Simulation summary

## Y3Pd4In2 in C2/m
r²SCAN results
Y 4d PDOS at EF (states/eV/Y atom): 0.79
Pd 4d PDOS at EF (states/eV/Pd atom): 0.21
In 5s PDOS at EF (states/eV/In atom): 0.032
In 5p PDOS at EF (states/eV/In atom): 0.63

## C₁₀H₁₁N₃O₂ in P-1, #2
r²SCAN+rVV10 results
avg. Bader charge (C): 0.13 e
avg. Bader charge (H): 0.10 e
avg. Bader charge (O): -0.54 e
avg. Bader charge (N): -0.46 e